Simulation summary

Compound  Space group  Case  Functional  Result
Zr3Ru2OsB3  Amm2  (120) surface  DFT-r2SCAN  specific surface energy 2.9 J/m2
hafnium zirconium osmium silicide HfZrOs₄Si₂  P4/mmm, tetragonal  -  DFT-r2SCAN  density ρ 15.10 g cm⁻³; atomization energy per atom 7.22 eV atom⁻¹
RuN2  Pnnm  (110) surface  RPA, on RPBE's structures  hydrogen adsorption energy in the random phase approximation -0.85 eV; RPA adsorption energy of CO -1.49 eV; RPA adsorption energy of H relative to that of CO 0.64 eV
MgTi₃C₂N₂  R3̄m, rhombohedral  (011̄8) surface  DFT-r2SCAN  specific surface energy 1.5 J/m2
BeIn₂SiO₆  C2, monoclinic  -  G0W0 with spin-orbit coupling  theoretical band gap 4.6 eV
magnesium zinc tantalum oxide MgZnTa₄O₁₂  Cmmm, orthorhombic  (100) surface  DFT-r2SCAN  specific surface energy 1.0 J/m2
ZnPdSe2  P42/mmc  neutral Se vacancy  DFT-r2SCAN  total magnetic moment difference (cell with one vacancy minus perfect cell) 0.17 μ_B
HgAs2O6  P-31m  (10-11) surface  DFT-r2SCAN  specific surface energy 0.8 J/m2
strontium nickel oxide Sr₁₄Ni₇O₂₇  Immm, orthorhombic  -  r²SCAN+U  max. atomic moment 0.94 μ_B; net magnetization 0.04 T; absolute spin polarisation at the Fermi level 99 %; energy gain of the FM state over the most stable alternative spin configuration 4 meV per magnetic atom
Zn₅Ga₁₀Ge₅As₄P₁₆  I4̄, tetragonal  -  DFT-r2SCAN  shear modulus G 54 GPa; E 134 GPa
potassium magnesium titanium oxide K₂MgTiO₄  Pca2₁, orthorhombic  -  r²SCAN+rVV10  shear modulus G 26 GPa; E 68 GPa
scandium chromium oxide Sc₂CrO₆  I4̄2m, tetragonal  -  DFT-HSE06  theoretical band gap 3.3 eV